Zn2MgO3 in Cmc21, #36, shear strain of +4.5% between the [010] and [100] directions | RPBE | electron band mass 0.25 m_e